DFT results

crystal & case & theory & remark & ¹⁷O QCC (C_Q) [MHz] & asymmetry parameter η of the electric field gradient tensor \\
\hline
InGaZnO4 in a low-density amorphous state at 5.24 g/cm³ & O atom (bonded to 2 Ga and 1 Zn; to 2 Ga and 2 Zn without the defect; 2.90 Å from the defect) at an O vacancy (charge +2; the missing O was bonded to 2 Ga and 1 Zn; nearest metals Ga at 2.3 Å, Ga at 2.8 Å, Zn at 3.4 Å and In at 4.0 Å) & DFT (r2SCAN) & such values missed their lab check; a learned potential made the glass & -4.72 & 0.40 \\